Calculated properties

| crystal | system | functional | remark | defect segregation energy with respect to bulk NiSi (negative = bound) [eV] |
|---|---|---|---|---|
| diffusion of the interstitial O along the coincidence interface of Pnma NiSi(010) with two sheets of graphene | matched at 4:21 surface cells, rotated by 12.6°, graphene strained by 2.4% and 1% | r²SCAN+rVV10 | the same calculation in r2SCAN missed its lab check; an idealized interface; some host atoms leave their sites in the lowest form | -3.52 |
| diffusion of the pair of substitutional Mn and a vacancy on Ni sites along the (110) twin boundary in MnP-type NiSi | - | DFT-r2SCAN | not checked against measurements | -0.67 |